r2SCAN predicts that V_Au⁰ (site 1 of 3) in tetragonal intermetallic Ca2Au4AgAl3 (space group P-4m2) (30-atom supercell) has a density of states within about 0.4 eV of the Fermi level of 0.401 states/eV per atom.

optPBE-vdW predicts that P_As in orthorhombic Sc4AsTe3 (space group Cmmm) (on 1 of 4 sublattice sites) has a density of states within about 0.4 eV of the Fermi level of 0.625 states/eV per atom.

r²SCAN+SOC gives Se_Te in monoclinic Sc3PTe (space group P2_1/m) (on 1 of 6 sublattice sites) a density of states within about 0.4 eV of the Fermi level of 0.739 states/eV per atom.

r2SCAN gives H_i⁰ in cubic intermetallic FeIr7 (space group Fm-3m) (32-atom supercell) a density of states within about 0.4 eV of the Fermi level of 0.800 states/eV per atom, a spin polarisation near the Fermi level of -0.51 %, a net spin moment of the cell of 0.127 μB and a largest spin moment on one atom of 3.411 μB.